Calculated properties

Crystal; Space group; Functional; Remark; Energy relative to the WC type structure [meV/atom]
molybdenum phosphide MoP; P6_3/mmc; TPSS; doubtful: it includes the strain energy of another functional's geometry; 705.0